{"formula": "monoclinic (P21/c) HfO2 with La on 12.5% of cation sites and F on 6.25% of anion sites", "case": "stress-free, one quasi-random Hf28La4O60F4 cell", "xc": "r2SCAN+rVV10", "remark": "not checked against measurements", "Hill bulk modulus [GPa]": 194, "Hill shear modulus [GPa]": 84}
{"formula": "polar o-ZrO2 co-doped on the cation sublattice with Zn (6.25%) and Mo (6.25%)", "case": "stress-free, one quasi-random Zr28Zn2Mo2O64 cell", "xc": "GGA-PBEsol", "remark": "not checked against measurements", "Hill bulk modulus [GPa]": 180, "Hill shear modulus [GPa]": 89}
{"formula": "La,Y-codoped t-HfO2 (P42/nmc) with 3.12% La and 3.12% Y on the cation sublattice and 1.56% of O sites vacant for charge compensation", "case": "stress-free, one quasi-random Hf30LaYO63 cell", "xc": "r2SCAN+rVV10", "remark": "not checked against measurements; the tetragonal cell is distorted, and is tetragonal only on average", "Hill bulk modulus [GPa]": 174, "Hill shear modulus [GPa]": 49}
{"formula": "polar o-HfO2 co-doped on the cation sublattice with Sr (3.12%) and Nb (6.25%)", "case": "stress-free, one quasi-random Hf29Nb2SrO64 cell", "xc": "r²SCAN", "remark": "not checked against measurements", "Hill bulk modulus [GPa]": 208, "Hill shear modulus [GPa]": 111}
{"formula": "polar o-ZrO2 co-doped on the cation sublattice with Ba (3.12%) and W (3.12%)", "case": "stress-free, one quasi-random Zr30BaWO64 cell", "xc": "DFT-LDA", "remark": "not checked against measurements; uncertain, as one strain is very soft", "Hill bulk modulus [GPa]": 204, "Hill shear modulus [GPa]": 100}
{"formula": "polar o-Hf0.5Zr0.5O2 co-doped on the cation sublattice with Y (6.25%) and P (6.25%)", "case": "stress-free, one quasi-random Hf14Zr14Y2P2O64 cell", "xc": "r²SCAN", "remark": "not checked against measurements", "Hill bulk modulus [GPa]": 176, "Hill shear modulus [GPa]": 83}
{"formula": "polar o-Hf0.5Zr0.5O2 co-doped on the cation sublattice with La (12.5%) and Mo (6.25%)", "case": "stress-free, one quasi-random Hf13Zr13La4Mo2O64 cell", "xc": "GGA-PBEsol", "remark": "not checked against measurements; uncertain, as one strain is very soft", "Hill bulk modulus [GPa]": 172, "Hill shear modulus [GPa]": 77}
{"formula": "polar orthorhombic (Pca21) ZrO2 with Ho on 18.8% of the cation sites and compensating vacancies on 4.69% of the O sites", "case": "stress-free, one quasi-random Zr26Ho6O61 cell", "xc": "r²SCAN", "remark": "not checked against measurements; the polar phase is strongly distorted; a more distorted form of the stress-free polar phase is lower", "Hill bulk modulus [GPa]": 190, "Hill shear modulus [GPa]": 80}
{"formula": "monoclinic (P21/c) HfO2 with La on 6.25% of the cation sites and compensating vacancies on 1.56% of the O sites, with the dopants filling adjacent cation planes in turn, normal to the polar phase's b axis", "case": "stress-free, Hf30La2O63 cell", "xc": "r2SCAN+rVV10", "remark": "not checked against measurements", "Hill bulk modulus [GPa]": 171, "Hill shear modulus [GPa]": 96}
{"formula": "Li-substituted polar orthorhombic HfO2 with Li on 6.25% of cation sites and 4.69% of the O sites vacant to compensate it", "case": "stress-free, one quasi-random Hf30Li2O61 cell", "xc": "r2SCAN+rVV10", "remark": "not checked against measurements; uncertain, as one strain is very soft", "Hill bulk modulus [GPa]": 200, "Hill shear modulus [GPa]": 86}
{"formula": "monoclinic HfO2, space group P21/c, with La on 12.5% and Mo on 6.25% of cation sites", "case": "stress-free, one quasi-random Hf26La4Mo2O64 cell", "xc": "r2SCAN+rVV10", "remark": "not checked against measurements; the monoclinic phase is strongly distorted", "Hill bulk modulus [GPa]": 159, "Hill shear modulus [GPa]": 65}
{"formula": "polar orthorhombic (Pca21) Hf0.25Zr0.75O2 with La on 6.25% of the cation sites and compensating vacancies on 1.56% of the O sites", "case": "stress-free, one quasi-random Zr23Hf7La2O63 cell", "xc": "HSE", "remark": "not checked against measurements", "Hill bulk modulus [GPa]": 193, "Hill shear modulus [GPa]": 98}